First-principles data

Y5SiSe5 [C2/m], (010) surface, 8.5 Å film by r²SCAN+SOC -> electron work function 3.24 eV
Sc₂PdCu₂, (110) slab, thickness ≈ 12 Å, indices referred to the ordered cell, Ag substituted for the outermost Cu by DFT-r2SCAN -> electron work function 4.03 eV
SrZnBiSb [I4/mmm], (100) surface, 9.0 Å film by SG4 -> electron work function 3.66 eV
(110)-oriented calcium triphosphide surface [#12], slab thickness = 10.6 Å by DFT-r2SCAN -> electron work function 4.10 eV
(101̄0)-oriented Ti₃AgTe₆ surface [#148], slab thickness = 7.6 Å by GAM -> electron work function 4.65 eV
(110)-oriented Zr₃ZnO surface [#63], slab thickness = 12.9 Å by DFT-r2SCAN -> electron work function 3.45 eV
TaCo3 [I4/mmm], (100) surface, 5.4 Å film by HISS (remark: doubtful: the cells may be in different spin or electronic states, so their differences needn't come from the stated change) -> electron work function 4.09 eV
CoPdGe2Si2 [R3m], (11-20) surface, 5.9 Å film by DFT-PBEsol -> electron work function 4.77 eV
Ni3AgSn3 [Cm], (010) surface, 8.2 Å film by r²SCAN+rVV10 -> electron work function 4.53 eV
(112̄0)-oriented Cu₂Al₃ surface [#164], slab thickness = 6.1 Å by DFT-PBEsol -> electron work function 4.62 eV
(001)-oriented perovskite ScVO₃ surface, slab thickness = 10.0 Å by r²SCAN+rVV10 (remark: doubtful) -> electron work function 3.63 eV
(100)-oriented ZrCoCu₂ surface [#139], slab thickness = 7.2 Å by DFT (LDA) -> electron work function 4.42 eV
CrMn3Te8 [R-3m], sheet, 1 layer by r²SCAN+rVV10 -> electron work function 5.02 eV
(100)-oriented MnFe₇ surface [#139], slab thickness = 9.9 Å by BEEF-vdW -> electron work function 4.98 eV
(110)-oriented MnFe₃Co surface [#44], slab thickness = 7.9 Å by mBEEF (remark: doubtful) -> electron work function 4.76 eV
(111)-oriented Fe₃As surface [#221], slab thickness = 6.2 Å by r²SCAN+rVV10 -> electron work function 4.57 eV
ZrTiAs2 [R3m], (11-20) surface, 5.5 Å film by BLYP -> electron work function 3.67 eV
(100)-oriented Mg₄RhCu surface [#97], slab thickness = 9.5 Å by DFT-PBEsol -> electron work function 3.44 eV
(010)-oriented CoCu₃ surface [#12], slab thickness = 7.4 Å by DFT-r2SCAN -> electron work function 4.40 eV
In₃Se₄ [#166], 2D slab, 1L by r²SCAN+D3(BJ)-ATM+SOC (remark: doubtful) -> electron work function 5.09 eV
BaInTeO6 [P312], (11-20) surface, 5.5 Å film by DFT-HSE06 -> electron work function 7.73 eV
MgV₅Ru₆, (001) slab, ~13 Å thick ({110} of the parent cubic lattice), outermost Ru replaced by Fe by DFT-r2SCAN (remark: doubtful) -> electron work function 4.63 eV
GdAgSi [P-62m], (10-10) surface, 12.1 Å film by DFT-HSE06 (remark: doubtful: the k-mesh, or the interpolation on it, may be too coarse) -> electron work function 2.74 eV
Sc2PTe2 [R-3m], sheet, 2 layers by vdW-DF-C09 (remark: doubtful) -> electron work function 5.58 eV